r2SCAN+rVV10 gives (001)-oriented polar orthorhombic HfO2 (space group Pca2_1) between short-circuited (111)-oriented platinum electrodes (8 cation planes thick, fcc Pt strained to fit the film, abrupt single-domain model, polarization counted from cubic fluorite, at the interface that the polarization points toward) (remark: not checked against measurements; the electrode is strained by up to 6.2%; an electrode reconstructed) an areal density of contacts from the film's O to the electrode's Pt of 7.6 per nm², a shortest length of contacts from the film's O to the electrode's Pt of 2.19 Å, a mean length of contacts from the film's O to the electrode's Pt of 2.19 Å, an areal density of contacts from the film's Hf to the electrode's Pt of 30.6 per nm², a shortest length of contacts from the film's Hf to the electrode's Pt of 2.93 Å and a mean length of contacts from the film's Hf to the electrode's Pt of 3.01 Å. r2SCAN+rVV10 gives a short-circuited Pt(001)/BaTiO3(001)/Pt(001) capacitor with a tetragonal P4mm film (17 cation planes thick, ending in TiO2, at -3% biaxial strain, fcc Pt strained to fit the film, abrupt single-domain model, at the interface that the polarization points toward) (remark: not checked against measurements) an areal density of contacts from the film's O to the electrode's Pt of 13.5 per nm², a shortest length of contacts from the film's O to the electrode's Pt of 2.27 Å, a mean length of contacts from the film's O to the electrode's Pt of 2.27 Å, an areal density of contacts from the film's Ti to the electrode's Pt of 27.0 per nm², a shortest length of contacts from the film's Ti to the electrode's Pt of 2.78 Å and a mean length of contacts from the film's Ti to the electrode's Pt of 2.78 Å. r2SCAN+rVV10 gives a short-circuited Pt(111)/wurtzite Zn0.67Mg0.33O(0001)/Pt(111) capacitor (8 cation planes thick, ordered alloy with zigzag chains of the rarer cation, fcc Pt strained to fit the film, abrupt single-domain model, at the interface that the polarization points away from) (remark: not checked against measurements) an areal density of contacts from the film's O to the electrode's Pt of 11.0 per nm², a shortest length of contacts from the film's O to the electrode's Pt of 2.16 Å, a mean length of contacts from the film's O to the electrode's Pt of 2.17 Å, an areal density of contacts from the film's Zn to the electrode's Pt of 3.7 per nm², a shortest length of contacts from the film's Zn to the electrode's Pt of 2.65 Å and a mean length of contacts from the film's Zn to the electrode's Pt of 2.65 Å. r2SCAN+rVV10 gives a short-circuited Pt(001)/PbTiO3(001)/Pt(001) capacitor with a tetragonal P4mm film (17 cation planes thick, ending in PbO, fcc Pt strained to fit the film, abrupt single-domain model, with La in place of all the outermost cations at its top interface, polarized toward the top interface, at the interface that the polarization points away from) (remark: not checked against measurements) an areal density of contacts from the film's O to the electrode's Pt of 6.6 per nm², a shortest length of contacts from the film's O to the electrode's Pt of 2.05 Å, a mean length of contacts from the film's O to the electrode's Pt of 2.05 Å, an areal density of contacts from the film's Pb to the electrode's Pt of 6.6 per nm², a shortest length of contacts from the film's Pb to the electrode's Pt of 2.72 Å and a mean length of contacts from the film's Pb to the electrode's Pt of 2.72 Å.